First-principles data

1. bare Mo(110) versus hydroxylated hexagonal La2O3(0001), with 10.0 OH per nm², initial uptake of MoF6 with no inhibitor, precursor at 10 Pa: transition-state theory on rev-vdW-DF2//r2SCAN+rVV10 (no better than guessing on published processes) (remark: this method missed its lab check on sticking probabilities; first steps on ideal surfaces, not a film's selectivity; the slab has a lower form; this approach missed its lab check on selectivity; uptake on La2O3 may be too high; uptake on Mo(110) may be too high) log10(R_Mo(110)/R_La₂O₃) for uptake at 250 °C 0.0, log10(R_Mo(110)/R_La₂O₃) for uptake at 400 °C 0.0, log10(R_Mo(110)/R_La₂O₃) for uptake at 550 °C 0.0